## BiSbS2F2 in Pmn21
SCAN+rVV10 results
remark: doubtful: the cell and its end members may not have kept one structure
enthalpy of mixing ΔH_mix from the Pnma end members BiSF and SbSF: 5.134 meV/atom